Computed values

Compound  System  Functional  Remark  Orders of magnitude by which uptake on Mo(110) is faster than on Al2O3 at 150 °C  Orders of magnitude by which uptake on Mo(110) is faster than on Al2O3 at 250 °C  Orders of magnitude by which uptake on Mo(110) is faster than on Al2O3 at 350 °C
clean Mo(110) surface versus an a-Al2O3 surface with 7.2 OH groups per nm²  initial uptake of trimethylgallium with no inhibitor, precursor pressure at the surface 10 Pa  transition-state theory on r2SCAN+rVV10 (no better than guessing on published processes)  this method missed its lab check on sticking probabilities; first steps on ideal surfaces, not a film's selectivity; one patch of a glass that a learned potential made; the slab has a lower form; this approach missed its lab check on selectivity; uptake on Mo(110) may be too high  0.0  0.0  0.0